First-principles data

1. GaAs, Cl substituting for As (Cl(As)), charge +1, spin 1/2, about C3v symmetry, nucleus: Cl with 3 Ga at 2.58 to 2.60 Å, part of the defect, 3.04 Å from the atom with the most spin: HSE06 (remark: this charge is never the stable one; the isotropic part lacks core polarization; in a test radical the isotropic part was over 25% off the all-electron value) ³⁵Cl HFC tensor principal component (smallest in magnitude) 125 MHz, intermediate-magnitude principal value of the ³⁵Cl hyperfine tensor 125 MHz, ³⁵Cl HFC tensor principal component (largest in magnitude) 145 MHz